Calculated properties

Compound, System, Theory, Remark, Result
reaction Ru(CH3CH)Cp(CO)2* → RuCp(CO)2* + CH3CH* on Ru(10-11), -, harmonic transition-state theory on r²SCAN+rVV10//rev-vdW-DF2, "the same calculation in rev-vdW-DF2 missed its lab check on barriers; the barrier may be far too high, as the path may not begin at the reactant's lowest pose", "log10 of the forward rate constant in s⁻¹ (200 °C) 7.8; log10 of the forward rate constant in s⁻¹ (300 °C) 8.8; log10 of the forward rate constant in s⁻¹ (400 °C) 9.4; log10 of the backward rate constant in s⁻¹ (300 °C, per site at unit coverages) 2.4"
"Rh(CH2CHCH2)2* + H* → Rh(CH2CHCH2)* + CH3CHCH2* on Si-terminated RhSi(011) (MnP-type, b < a < c)", -, harmonic transition-state theory on optB88-vdW//rev-vdW-DF2, "the same calculation in rev-vdW-DF2 missed its lab check on barriers; the saddle is only one stage's, and another may be higher; DFT didn't follow the whole path", "log10 of the forward rate constant in s⁻¹ (200 °C, per site at unit coverages) 4.9; log10 of the forward rate constant in s⁻¹ (300 °C, per site at unit coverages) 6.6; log10 of the forward rate constant in s⁻¹ (400 °C, per site at unit coverages) 7.7; log10 of the backward rate constant in s⁻¹ (300 °C, per site at unit coverages) 1.7"
bond-breaking step that turns adsorbed CH3N(CH3)CH2CH2NCH3 into adsorbed CH3N(CH3)CH2CH2NCH2 plus hydrogen adatom on Ni/Si-terminated NiSi(111), -, harmonic transition-state theory on optB88-vdW//rev-vdW-DF2, the same calculation in rev-vdW-DF2 missed its lab check on barriers, "log10 of the forward rate constant in s⁻¹ (200 °C) 4.2; log10 of the forward rate constant in s⁻¹ (300 °C) 5.7; log10 of the forward rate constant in s⁻¹ (400 °C) 6.7; log10 of the backward rate constant in s⁻¹ (300 °C, per site at unit coverages) 3.7"
the reaction AlH2Cl* → AlH2* + Cl* on Al/Ir-terminated IrAl(110), -, harmonic transition-state theory on optB88-vdW//rev-vdW-DF2, the same calculation in rev-vdW-DF2 missed its lab check on barriers; a bond is so stretched that an adsorbate may be little more than its pieces, "log10 of the forward rate constant in s⁻¹ (200 °C) 4.0; log10 of the forward rate constant in s⁻¹ (300 °C) 5.5; log10 of the forward rate constant in s⁻¹ (400 °C) 6.5; log10 of the backward rate constant in s⁻¹ (300 °C, per site at unit coverages) 12.2"
step in which adsorbed Mo(CH3)I3 and adsorbed H react to give adsorbed MoI3 and adsorbed CH4 on Mo(110), -, harmonic transition-state theory on r²SCAN+rVV10//rev-vdW-DF2, "the same calculation in rev-vdW-DF2 missed its lab check on barriers; the path may rise further; only an estimate, as no saddle converged", "log10 of the forward rate constant in s⁻¹ (200 °C, per site at unit coverages) 1.5; log10 of the forward rate constant in s⁻¹ (300 °C, per site at unit coverages) 3.6; log10 of the forward rate constant in s⁻¹ (400 °C, per site at unit coverages) 5.1"
elementary step cyclo[CH2CH2CHCHCH]* → c-C5H6* + H* on the aluminum-terminated Al3Ti(110) surface, -, harmonic transition-state theory on RPBE//rev-vdW-DF2, -, "log10 of the forward rate constant in s⁻¹ (200 °C) 2.5; log10 of the forward rate constant in s⁻¹ (300 °C) 4.4; log10 of the forward rate constant in s⁻¹ (400 °C) 5.7; log10 of the backward rate constant in s⁻¹ (300 °C, per site at unit coverages) 7.9"
the reaction P2* → 2 P* on Si-terminated Mo3Si(110), -, harmonic transition-state theory on rev-vdW-DF2, this method missed its lab check on barriers; a bond is so stretched that an adsorbate may be little more than its pieces, log10 of the forward rate constant in s⁻¹ (200 °C) 9.8; log10 of the forward rate constant in s⁻¹ (300 °C) 10.3; log10 of the forward rate constant in s⁻¹ (400 °C) 10.7
fragmentation of surface-bound Ir(acac)(CO) into Ir(CO) and acac adsorbates on iridium (111), acac: acetylacetonate, harmonic transition-state theory on rev-vdW-DF2, this method missed its lab check on barriers; the saddle has no imaginary mode on a rigid slab, "log10 of the forward rate constant in s⁻¹ (200 °C) 4.7; log10 of the forward rate constant in s⁻¹ (300 °C) 6.0; log10 of the forward rate constant in s⁻¹ (400 °C) 7.0; log10 of the backward rate constant in s⁻¹ (300 °C, per site at unit coverages) 9.9"
CH3Br* → CH3* + Br* on the Si-terminated C54-TiSi2(111) surface, -, harmonic transition-state theory on rev-vdW-DF2, this method missed its lab check on barriers, "log10 of the forward rate constant in s⁻¹ (200 °C) 5.4; log10 of the forward rate constant in s⁻¹ (300 °C) 6.7; log10 of the forward rate constant in s⁻¹ (400 °C) 7.6; log10 of the backward rate constant in s⁻¹ (300 °C, per site at unit coverages) -3.9; log10 of the reaction probability per collision from the gas (300 °C) -5.3"
*AlBr2I → *AlBr2 + *I on Al3Ta(110) (Al-terminated), -, harmonic transition-state theory on rev-vdW-DF2, this method missed its lab check on barriers, "log10 of the forward rate constant in s⁻¹ (200 °C) 8.5; log10 of the forward rate constant in s⁻¹ (300 °C) 9.2; log10 of the forward rate constant in s⁻¹ (400 °C) 9.7; log10 of the backward rate constant in s⁻¹ (300 °C, per site at unit coverages) 11.4; log10 of the reaction probability per collision from the gas (300 °C) 0.0"
the reaction CH3NCH* → CH2NCH* + H* on N-terminated ε-TaN(10-11), -, harmonic transition-state theory on optB88-vdW//rev-vdW-DF2, the same calculation in rev-vdW-DF2 missed its lab check on barriers, "log10 of the forward rate constant in s⁻¹ (200 °C) 0.0; log10 of the forward rate constant in s⁻¹ (300 °C) 2.2; log10 of the forward rate constant in s⁻¹ (400 °C) 3.7; log10 of the backward rate constant in s⁻¹ (300 °C, per site at unit coverages) -2.6"
reaction C6H6* → CHCHCHCHCHCH* on Rh(111), -, harmonic transition-state theory on RPBE//rev-vdW-DF2, -, log10 of the forward rate constant in s⁻¹ (200 °C) -1.9; log10 of the forward rate constant in s⁻¹ (300 °C) 0.8; log10 of the forward rate constant in s⁻¹ (400 °C) 2.7; log10 of the backward rate constant in s⁻¹ (300 °C) 7.6; log10 of the reaction probability per collision from the gas (300 °C) -11.4
the reaction HCl* → Cl* + H* on Si-terminated Mo5Si3(110), -, harmonic transition-state theory on optB88-vdW//rev-vdW-DF2, the same calculation in rev-vdW-DF2 missed its lab check on barriers, "log10 of the forward rate constant in s⁻¹ (200 °C) 11.3; log10 of the forward rate constant in s⁻¹ (300 °C) 11.4; log10 of the forward rate constant in s⁻¹ (400 °C) 11.5; log10 of the backward rate constant in s⁻¹ (300 °C, per site at unit coverages) -3.5; log10 of the reaction probability per collision from the gas (300 °C) -0.5"
bond-breaking step that turns adsorbed SiCl4 into adsorbed SiCl3 plus chlorine adatom on Co/Si-terminated CoSi(100), -, harmonic transition-state theory on rev-vdW-DF2, this method missed its lab check on barriers, "log10 of the forward rate constant in s⁻¹ (200 °C) 7.2; log10 of the forward rate constant in s⁻¹ (300 °C) 8.1; log10 of the forward rate constant in s⁻¹ (400 °C) 8.8; log10 of the backward rate constant in s⁻¹ (300 °C, per site at unit coverages) -2.8; log10 of the reaction probability per collision from the gas (300 °C) -2.7"
Al(C2H5)Cl2* dissociation to AlCl2* + C2H5* on RuAl(100)-Al, -, harmonic transition-state theory on r²SCAN+rVV10//rev-vdW-DF2, the same calculation in rev-vdW-DF2 missed its lab check on barriers, "log10 of the forward rate constant in s⁻¹ (200 °C) -1.1; log10 of the forward rate constant in s⁻¹ (300 °C) 1.3; log10 of the forward rate constant in s⁻¹ (400 °C) 2.9; log10 of the backward rate constant in s⁻¹ (300 °C, per site at unit coverages) 7.6; log10 of the reaction probability per collision from the gas (300 °C) 0.0"
the reaction Al(CH3CH(CH2)CH3)(Cp)* → Al(CH3CH(CH2)CH3)* + (Cp)* on Al/Ni-terminated NiAl(110), -, harmonic transition-state theory on rev-vdW-DF2, this method missed its lab check on barriers; the saddle is mainly another motion than the bond's breaking, "log10 of the forward rate constant in s⁻¹ (200 °C) 9.2; log10 of the forward rate constant in s⁻¹ (300 °C) 9.7; log10 of the forward rate constant in s⁻¹ (400 °C) 10.0; log10 of the backward rate constant in s⁻¹ (300 °C, per site at unit coverages) 9.2"
H loss from adsorbed CHNH to give CNH* and H* on β-Mo2N(001) with Mo/N termination, -, harmonic transition-state theory on rev-vdW-DF2, this method missed its lab check on barriers, log10 of the forward rate constant in s⁻¹ (200 °C) 8.2; log10 of the forward rate constant in s⁻¹ (300 °C) 9.1; log10 of the forward rate constant in s⁻¹ (400 °C) 9.7
the reaction cyclo[CH(SiCl3)CHCHCHCH]* → cyclo[CH(SiCl2)CHCHCHCH]* + Cl* on Si-terminated TiSi(210) (axes b < c < a), -, harmonic transition-state theory on RPBE//rev-vdW-DF2, "the reactant is unbound in this method, so this means little", log10 of the forward rate constant in s⁻¹ (200 °C) -1.8; log10 of the forward rate constant in s⁻¹ (300 °C) 0.5; log10 of the forward rate constant in s⁻¹ (400 °C) 2.1
dissociation of adsorbed Cp into adsorbed cyclo[CCHCHCHCH] and an adsorbed H atom on Ni(111), -, harmonic transition-state theory on optB88-vdW//rev-vdW-DF2, the same calculation in rev-vdW-DF2 missed its lab check on barriers, "log10 of the forward rate constant in s⁻¹ (200 °C) 1.6; log10 of the forward rate constant in s⁻¹ (300 °C) 3.7; log10 of the forward rate constant in s⁻¹ (400 °C) 5.2; log10 of the backward rate constant in s⁻¹ (300 °C, per site at unit coverages) 9.1"
Co(CH2CHCH2)* dissociation to Co* + CH2CHCH2* over Al/Co-terminated CoAl(110), -, harmonic transition-state theory on r²SCAN+rVV10//rev-vdW-DF2, "the same calculation in rev-vdW-DF2 missed its lab check on barriers; the energy of spin polarization is rev-vdW-DF2's; the program warned about an electronic state; the saddle has no imaginary mode on a rigid slab; may be too high, as its change with spin is borrowed; the slab's lower magnetic state isn't used", "log10 of the forward rate constant in s⁻¹ (200 °C) 4.1; log10 of the forward rate constant in s⁻¹ (300 °C) 5.5; log10 of the forward rate constant in s⁻¹ (400 °C) 6.4; log10 of the backward rate constant in s⁻¹ (300 °C, per site at unit coverages) 7.1"
Si3H8* dissociation to SiH3SiH2* + SiH3* on NbSi2(10-12)-Si, -, harmonic transition-state theory on optB88-vdW//rev-vdW-DF2, the same calculation in rev-vdW-DF2 missed its lab check on barriers; it probably has a faster way to split; no saddle was found on the path, "log10 of the forward rate constant in s⁻¹ (200 °C) 13.0; log10 of the forward rate constant in s⁻¹ (300 °C) 13.1; log10 of the forward rate constant in s⁻¹ (400 °C) 13.1; log10 of the backward rate constant in s⁻¹ (300 °C, per site at unit coverages) 5.2; log10 of the reaction probability per collision from the gas (300 °C) 0.0"
dissociation of adsorbed CH3Cl into adsorbed CH3 and adsorbed Cl on the Ru/Si-terminated (110) surface of CsCl-type RuSi, -, harmonic transition-state theory on optB88-vdW//rev-vdW-DF2, the same calculation in rev-vdW-DF2 missed its lab check on barriers, "log10 of the forward rate constant in s⁻¹ (200 °C) 1.8; log10 of the forward rate constant in s⁻¹ (300 °C) 3.8; log10 of the forward rate constant in s⁻¹ (400 °C) 5.3; log10 of the backward rate constant in s⁻¹ (300 °C, per site at unit coverages) -1.2; log10 of the reaction probability per collision from the gas (300 °C) -7.4"
W–O bond scission in WO((CH3)3CN)* to form W((CH3)3CN)* and O* on W(110), -, harmonic transition-state theory on r²SCAN+rVV10//rev-vdW-DF2, "the same calculation in rev-vdW-DF2 missed its lab check on barriers; the saddle has no imaginary mode on a rigid slab; the barrier may be too low, as DFT didn't follow the whole path", log10 of the forward rate constant in s⁻¹ (200 °C) 3.3; log10 of the forward rate constant in s⁻¹ (300 °C) 4.8; log10 of the forward rate constant in s⁻¹ (400 °C) 5.9
elementary step CH2CCH* → CH2* + CHC* on Si-terminated IrSi(011) (b < a < c setting), -, harmonic transition-state theory on r²SCAN+rVV10//rev-vdW-DF2, the same calculation in rev-vdW-DF2 missed its lab check on barriers, "log10 of the forward rate constant in s⁻¹ (200 °C) -3.9; log10 of the forward rate constant in s⁻¹ (300 °C) -0.8; log10 of the forward rate constant in s⁻¹ (400 °C) 1.3; log10 of the backward rate constant in s⁻¹ (300 °C, per site at unit coverages) 1.9"
elementary step CNH2* + * → CNH* + H* on Cu(111), -, harmonic transition-state theory on RPBE//rev-vdW-DF2, -, "log10 of the forward rate constant in s⁻¹ (200 °C) -2.2; log10 of the forward rate constant in s⁻¹ (300 °C) 0.5; log10 of the forward rate constant in s⁻¹ (400 °C) 2.4; log10 of the backward rate constant in s⁻¹ (300 °C, per site at unit coverages) -1.1"
bond-breaking step that turns adsorbed CH3CH2CH2CH2 into adsorbed CH3CH2CH2CH plus hydrogen adatom on Al/Sc-terminated Al3Sc(111), -, harmonic transition-state theory on RPBE//rev-vdW-DF2, -, "log10 of the forward rate constant in s⁻¹ (200 °C) 3.5; log10 of the forward rate constant in s⁻¹ (300 °C) 5.2; log10 of the forward rate constant in s⁻¹ (400 °C) 6.4; log10 of the backward rate constant in s⁻¹ (300 °C, per site at unit coverages) 2.8"
Langmuir–Hinshelwood step acac(a) + H2O(a) → Hacac(a) + OH(a) over Pt(111), "Hacac: acetylacetone (enol), acac: acetylacetonate", harmonic transition-state theory on optB88-vdW//rev-vdW-DF2, the same calculation in rev-vdW-DF2 missed its lab check on barriers, "log10 of the forward rate constant in s⁻¹ (200 °C, per site at unit coverages) 7.6; log10 of the forward rate constant in s⁻¹ (300 °C, per site at unit coverages) 8.2; log10 of the forward rate constant in s⁻¹ (400 °C, per site at unit coverages) 8.6"
reaction Ni(Cp)* + H* → Ni* + CpH* on Si-terminated NiSi2(111), -, harmonic transition-state theory on rev-vdW-DF2, "this method missed its lab check on barriers; the saddle is only one stage's, and another may be higher; DFT didn't follow the whole path", "log10 of the forward rate constant in s⁻¹ (200 °C, per site at unit coverages) -3.1; log10 of the forward rate constant in s⁻¹ (300 °C, per site at unit coverages) -0.5; log10 of the forward rate constant in s⁻¹ (400 °C, per site at unit coverages) 1.3; log10 of the backward rate constant in s⁻¹ (300 °C, per site at unit coverages) 0.6"
the reaction SiICH3* → CH3* + SiI* on Si-terminated TaSi2(10-12), -, harmonic transition-state theory on RPBE//rev-vdW-DF2, the surface itself rearranges, "log10 of the forward rate constant in s⁻¹ (200 °C) 1.8; log10 of the forward rate constant in s⁻¹ (300 °C) 3.6; log10 of the forward rate constant in s⁻¹ (400 °C) 4.8; log10 of the backward rate constant in s⁻¹ (300 °C, per site at unit coverages) 1.0"
reaction W(cyclo[CCHCHCHCHCH])(C6H6)* → W(C6H6)* + cyclo[CCHCHCHCHCH]* on Si-terminated tetragonal WSi2(112), -, harmonic transition-state theory on rev-vdW-DF2, this method missed its lab check on barriers, "log10 of the forward rate constant in s⁻¹ (200 °C) 10.3; log10 of the forward rate constant in s⁻¹ (300 °C) 10.8; log10 of the forward rate constant in s⁻¹ (400 °C) 11.2; log10 of the backward rate constant in s⁻¹ (300 °C, per site at unit coverages) -3.8"